Simulation summary

compound & symmetry & method & result \\
\hline
Hf$_{3}$Ni$_{2}$Ru & P4/mmm & DFT (r2SCAN) & absorption cross section per unit volume of a small sphere in water from 400 to 700 nm 15 μm²/μm³; absorption cross section per unit volume of a small sphere in water from 700 to 1350 nm 6.7 μm²/μm³ \\
Cr$_{2}$PaNpO$_{8}$ & C2 & r2SCAN+U & valence band effective density of states N$_{v}$ at 300 K 5.4e+19 cm^-3; VB1–VB2 splitting in the spin channel of the VBM 0.18 eV; energy offset to the valence-band maximum of the other spin channel 0.27 eV \\
Y3CuIn3Ge2 & P-62m & DFT (r2SCAN) & nearest-neighbour Cu–In distance 2.76 Å; nearest-neighbour In–Ge distance 2.85 Å; nearest-neighbour Y–Cu distance 2.96 Å \\
LaCuAl$_{6}$ & P4/mmm & DFT (r2SCAN) & ρλ along the worst axis 31.0 ×10⁻¹⁶ Ω m² \\
BaMg4Zn4 & P42/nmc & DFT (r2SCAN) & formation energy -0.12 eV per atom \\
NaAg2F3 & Pmmn & hybrid DFT (HSE06) & theoretical band gap 2.14 eV \\
Gd$_{2}$(CN$_{2}$)NBr & Cmmm & hybrid DFT (HSE06) & theoretical band gap 2.76 eV \\
Ca2NiRh4As3 & P-4m2 & DFT (r2SCAN) & relative change in magnetic moment per unit volumetric strain, (dM/M)/(dV/V) 1.61; bulk modulus of elasticity 136 GPa \\